Within r²SCAN+D3(BJ), a nanosheet of CdI2-type calcium iodide (P-3m1) (4L) is found to have an electron effective mass of 0.63 m_e. Within HSE06 hybrid DFT, Sb_Te (3-fold site) in indium(III) telluride (Cm) (1 out of 21) (remark: doubtful: a missing or small moment may come from starting with too little spin, or none) is found to have a theoretical max. energy gap near E_F of 0.945 eV. When undoped In2Te3 (α, F-43m) is measured, the band gap is 1.2 eV (0 K). Neutral H_i in indium bismuthide (I4/m) (supercell of 24 atoms) was studied in r²SCAN+D3(BJ), where its density of states within about 0.4 eV of the Fermi energy equals 0.456 states/eV per atom. Within vdW-DF2, Ga2TeS (Cm) is found to have a theoretical VBM–CBM gap of 0.50 eV. Within GGA-PBEsol, SrIrZn2 (R-3m) is found to have an E_form of -0.23 eV per atom. TlSe-type InGaSe2 was studied in PET-MAD-S 1.6 (machine-learned potential), where its V/N equals 26.1 Å³/atom. Within vdW-DF-cx, a (10-10)-oriented yttrium fluoroselenide surface (P63/mmc) (slab thickness = 7.0 Å) is found to have a valence band maximum below the vacuum level of 6.47 eV. Within HSE06 hybrid DFT, a (010)-oriented Sc6SiSe3S2 surface (C2/m) (slab thickness = 16.8 Å) is found to have a theoretical VBM–CBM gap of 0.00 eV. Within DFT-LDA, CsKAg2F6 (I422) (remark: doubtful: it includes the strain energy of another functional's geometry) is found to have a ΔH_mix relative to CsAgF3 (I4/mcm) and KAgF3 (I4/mcm) of 3.325 meV atom⁻¹. Within r2SCAN meta-GGA, a (010)-oriented FePd5 surface (Cmmm) (slab thickness = 5.7 Å) is found to have a magnetic moment of 0.91 μ_B/atom. Within MEAM (force field), Fe5Ni (P-1) is found to have a V/N of 11.7 Å³/atom. Ag_Pt in PtPd2Ni9 (P4/mmm) (1 out of 4) was studied in r²SCAN+rVV10 (remark: doubtful: it includes the strain energy of another functional's geometry), where its substitution energy E_sub equals 1.31 eV.